Calculated properties

ScGaN2 in P3m1, +3% biaxial strain in the (11-20) plane; DFT (PBEsol); frequency of the lowest Γ-point optical mode (negative values denote imaginary frequencies) 137.5 1/cm; one-third of the trace of the high-frequency dielectric tensor 6.703; n∞ (orientational average) 2.589
ReAuO4 in I41/a; SevenNet-l3i5 (machine-learned potential); frequency of the lowest Γ-point optical mode (negative values denote imaginary frequencies) -32.80 1/cm
TaMg7 in Fm-3m; MACE-MPA-0 (machine-learned potential); frequency of the lowest Γ-point optical mode (negative values denote imaginary frequencies) 87.68 1/cm
hexagonal close-packed Ni, (0001)-plane biaxial strain: +1.5%; PET-OMat-S (machine-learned potential); frequency of the lowest Γ-point optical mode (negative values denote imaginary frequencies) 134.3 1/cm
alpha-Mg3Sb2, (11-20)-plane biaxial strain: -0.5%; PET-OMat-S (machine-learned potential); frequency of the lowest Γ-point optical mode (negative values denote imaginary frequencies) 72.06 1/cm
SrCaZr2O6 in P4/mmm; DFT (PBEsol); frequency of the lowest Γ-point optical mode (negative values denote imaginary frequencies) -157.9 1/cm
ordered Sn0.25Si0.75O2 in Immm, (010)-plane biaxial strain: +3%, cell clamped out of plane; DFT (PBEsol); frequency of the lowest Γ-point optical mode (negative values denote imaginary frequencies) -230.4 1/cm; one-third of the trace of the high-frequency dielectric tensor 3.924; n∞ (orientational average) 1.981
Ba8P4OH2 in I4/mmm; MACE-MPA-0 (machine-learned potential); frequency of the lowest Γ-point optical mode (negative values denote imaginary frequencies) -132.1 1/cm
CuAuSb in P4/nmm; MACE-MPA-0 (machine-learned potential) (remark: doubtful: it relaxed to a cell whose proportions differ from the given one's by over 8%); frequency of the lowest Γ-point optical mode (negative values denote imaginary frequencies) 39.47 1/cm
Mg4SnSiO8 in F-43m, -1.5% biaxial strain in the (001) plane; DFT (PBE); frequency of the lowest Γ-point optical mode (negative values denote imaginary frequencies) 159.5 1/cm; one-third of the trace of the high-frequency dielectric tensor 3.366; n∞ (orientational average) 1.835; optical birefringence (extraordinary minus ordinary) 0.014
MgZnO2 in R-3m, -1.5% biaxial strain in the (0001) plane; DFT (PBE); frequency of the lowest Γ-point optical mode (negative values denote imaginary frequencies) 156.0 1/cm
Ni3Pd in Pmmm; DFT (PBE); frequency of the lowest Γ-point optical mode (negative values denote imaginary frequencies) 117.5 1/cm
MoTa2Si6 in C222; PET-OMAD-S (machine-learned potential); frequency of the lowest Γ-point optical mode (negative values denote imaginary frequencies) 129.3 1/cm
ordered Sc0.25In0.75N in P-43m; DFT (PBEsol); frequency of the lowest Γ-point optical mode (negative values denote imaginary frequencies) 114.8 1/cm; optical birefringence (extraordinary minus ordinary) 0.000
hexagonal MgCsCl3, (0001)-plane biaxial strain: -3%; PET-OMAD-S (machine-learned potential); frequency of the lowest Γ-point optical mode (negative values denote imaginary frequencies) 33.85 1/cm
monoclinic Ga2O3; DFT (PBEsol); frequency of the lowest Γ-point optical mode (negative values denote imaginary frequencies) 105.6 1/cm; one-third of the trace of the high-frequency dielectric tensor 4.119; n∞ (orientational average) 2.030 [experiment: electronic permittivity 3.53 (β), refractive index 1.93]
ordered TlCl0.5I0.5 in Amm2; MACE-MPA-0 (machine-learned potential); frequency of the lowest Γ-point optical mode (negative values denote imaginary frequencies) -37.60 1/cm
PtAs2 in Pa-3; DFT (PBE); frequency of the lowest Γ-point optical mode (negative values denote imaginary frequencies) 97.31 1/cm
trigonal Se in P3121; DFT (PBEsol) (remark: doubtful: it relaxed to a cell whose proportions differ from the given one's by over 8%); frequency of the lowest Γ-point optical mode (negative values denote imaginary frequencies) 127.4 1/cm
zinc-blende AlSb, +0.8% [110] uniaxial strain; PBE+D3(BJ); frequency of the lowest Γ-point optical mode (negative values denote imaginary frequencies) 315.4 1/cm
MoNi in P4/mmm; DFT (PBE); frequency of the lowest Γ-point optical mode (negative values denote imaginary frequencies) 73.89 1/cm
CaBe2CS in P3m1; DFT (PBE); frequency of the lowest Γ-point optical mode (negative values denote imaginary frequencies) 174.6 1/cm; one-third of the trace of the high-frequency dielectric tensor 7.292
NaCl-type CsBr, (001)-plane biaxial strain: -1.5%; DFT (PBE); frequency of the lowest Γ-point optical mode (negative values denote imaginary frequencies) 59.52 1/cm
L12 Al3Y in Pm-3m; DFT (PBE); frequency of the lowest Γ-point optical mode (negative values denote imaginary frequencies) 171.5 1/cm
wurtzite Si0.5Ge0.5 in P63mc, -1.2% [0001] uniaxial strain; MACE-MPA-0 (machine-learned potential); frequency of the lowest Γ-point optical mode (negative values denote imaginary frequencies) 91.69 1/cm
In3La in Pm-3m; AM05; frequency of the lowest Γ-point optical mode (negative values denote imaginary frequencies) 71.52 1/cm
ordered Si1.5Ge0.5C in Pmm2; PET-OMat-S (machine-learned potential); frequency of the lowest Γ-point optical mode (negative values denote imaginary frequencies) 96.81 1/cm
Al2ZnO4, 2D sheet; DFT (PBEsol); frequency of the lowest Γ-point optical mode (negative values denote imaginary frequencies) 66.73 1/cm
GaYMgO4 in I4mm; DFT (PBE); frequency of the lowest Γ-point optical mode (negative values denote imaginary frequencies) -204.3 1/cm; one-third of the trace of the high-frequency dielectric tensor 4.255
WSSe, 2D sheet; PET-OMat-S+D3(BJ) (machine-learned potential); frequency of the lowest Γ-point optical mode (negative values denote imaginary frequencies) 199.1 1/cm
AlPO4 in I-4, -1.2% [110] uniaxial strain; MACE-MPA-0 (machine-learned potential); frequency of the lowest Γ-point optical mode (negative values denote imaginary frequencies) 110.0 1/cm
SnPbSeTe in R3m, (0001)-plane biaxial strain: -2.4%; PET-OMat-S (machine-learned potential); frequency of the lowest Γ-point optical mode (negative values denote imaginary frequencies) 52.62 1/cm